Calculated properties

BaAg2GeSe3S (Cm), +1.5% biaxial strain in the (010) plane, other dimensions held / r2SCAN meta-GGA / energy relative to the unstrained cell 3.276 meV/atom / mean in-plane stress, positive in tension 1.395 GPa
LiO2Br (P42/ncm, no. 138), +2.4% biaxial (001) strain at constant perpendicular cell length / MACE-MPA-0+D3(BJ) (machine-learned potential) / energy relative to the unstrained cell 4.083 meV/atom / mean in-plane stress, positive in tension 1.873 GPa
Co5Ir (P-62m, no. 189), +2.4% shear, axes [1-100] and [0001] / r2SCAN meta-GGA / density of states within about 0.2 eV of the Fermi level 0.756 states/eV per atom / spin polarisation near the Fermi level -65.24 % / largest spin moment on one atom 1.934 μB / energy relative to the unstrained cell 2.134 meV/atom / shear stress 2.414 GPa
MgRhSi2 (P21/m) / DFT (PBEsol) / lattice constant a 3.754 Å / lattice constant b 3.681 Å / lattice constant c 9.253 Å / density 4.803 g/cm³ / mean distance to the nearest neighbour 2.488 Å / β of the conventional cell 97.34 °
In5AlP5As (P3m1), on the lattice of In5AlP5Sb / evGW0@PBEsol / calculated band gap 0.80 eV
LaNi2Ga (P63/mmc) / r2SCAN meta-GGA / volume 18.2 Å³/atom
Al2Mo5 (R-3m) / DFT-LDA / density of states within about 0.2 eV of the Fermi level 0.901 states/eV per atom
InCuSrS3 (Cmcm, no. 63), uniaxial [001] strain of -1% / r2SCAN meta-GGA / volume 20.8 Å³/atom